First-principles data

When a hydrogen dopant on an oxygen site in Hf7 O16 Zr1 (P-1, triclinic) is calculated with the study of a defect in HSE06 (with r²SCAN's lattice and size correction), the HSE06 donor charge transition level below the conduction band minimum is 0.57 eV, the acceptor transition level of the defect above the valence band maximum (HSE06) is 5.41 eV and the deepest defect level from the nearest band edge (HSE06) is 0.57 eV.